Simulation summary

Calculations on CsAs4O6Br (P6/mmm) with r2SCAN+rVV10 yield a valence-band separation E_v1 − E_v2 of 0.56 eV. With r2SCAN+rVV10, we obtain for Tl2YInCl6 (R3) a valence-band separation E_v1 − E_v2 of 1.10 eV. With DFT (r2SCAN), we obtain for Rb3(B12H12)Br (R-3m) a valence-band separation E_v1 − E_v2 of 0.00 eV. With DFT (r2SCAN), we obtain for AgCuF4 (I4/mcm) a valence-band separation E_v1 − E_v2 of 0.00 eV. With r2SCAN+rVV10, we obtain for KLiB2Br8 (R-3) a valence-band separation E_v1 − E_v2 of 0.00 eV. Calculations on Ag3AsO4 (C2/c) with DFT (r2SCAN) yield a valence-band separation E_v1 − E_v2 of 0.28 eV. With DFT (r2SCAN), we obtain for BaSb2O6 (Fddd) a valence-band separation E_v1 − E_v2 of 0.00 eV. Calculations on Na2BiSbO4 (C2) with DFT (r2SCAN) yield a valence-band separation E_v1 − E_v2 of 0.93 eV.